formula & space group & method & result \\
\hline
Sr$_2$ZrVO$_6$ & No. 2 & r2SCAN+U & E$_{form}$ -3.29 eV/atom \\
Ni$_2$Pt$_3$ & No. 2 & DFT (r2SCAN) & single-crystal elastic constant C24 1.9 GPa; single-crystal elastic constant C25 4.0 GPa; single-crystal elastic constant C26 24.5 GPa; single-crystal elastic constant C34 15.8 GPa; single-crystal elastic constant C35 12.7 GPa; single-crystal elastic constant C36 -20.9 GPa \\
VCoNiRh & Pmmm & DFT (r2SCAN) & magnitude of C$_Q$(Co) 24.1 MHz; highest Co NQR frequency 4.65 MHz; electric field gradient (EFG) V$_{zz}$ at nickel nuclei 1.92 ×10²¹ V/m²; η$_Q$(Ni) 0.76; magnitude of C$_Q$(Ni) 7.51 MHz; highest Ni NQR frequency 4.10 MHz \\
Hf$_2$Au$_6$Ga & No. 12 & DFT (r2SCAN) & bare plasma frequency ω$_{pl}$ 3.98 eV; root mean square (RMS) electron velocity on the Fermi surface 6.61 ×10⁵ m/s; figure of merit ρ$_{0λ}$ 21.8 ×10⁻¹⁶ Ω m²; ħω_p,min 3.14 eV; max. plasma freq. 4.61 eV; ρλ product along the best axis 16.6 ×10⁻¹⁶ Ω m² \\
IrZnIn$_2$ & No. 194 & DFT (r2SCAN) & Ir 5d orbital occupancy per atom 8.3; occupied Ir 5d band centre relative to E$_F$ -2.79 eV; Zn 3d orbital occupancy per atom 10; occupied Zn 3d band centre relative to E$_F$ -7.54 eV; In 5s orbital occupancy per atom 1.0; occupied In 5s band centre relative to E$_F$ -6.90 eV \\
SrPt3In3 & Pmmn & DFT (r2SCAN) & shear modulus G 24.1 GPa; elastic modulus (E) 67.2 GPa; transverse contraction ratio 0.39; ρ 11.1 g/cm3; incompressibility K 102 GPa; universal anisotropic index 0.82 \\
GdIn & No. 47 & DFT (r2SCAN) & Bader partial charge averaged over Gd sites 1.14 e; Bader partial charge averaged over In sites -1.14 e \\
Ba$_6$Y$_2$Ga$_4$O$_{15}$ & No. 13 & DFT (r2SCAN) & VB1–VB2 splitting 0.00 eV \\
Ag$_3$ZnF$_8$ & No. 8 & hybrid DFT (HSE06) & calculated smallest direct band-gap energy E$_g$,dir 2.25 eV \\
Rb$_3$RuOF$_5$ & No. 107 & DFT (r2SCAN) & volume per atom 19.1 Å^3/atom \\
Ca$_5$CrN$_5$ & No. 12 & DFT (r2SCAN) & band-gap shift per unit pressure 9.0 meV/GPa; calculated band gap volume deformation potential -0.53 eV; calculated volume deformation potential of the minimum direct band gap -0.86 eV; incompressibility K 58.3 GPa \\
CdSeCl & No. 10 & r2SCAN+rVV10 & volume per atom 27.1 Å^3/atom \\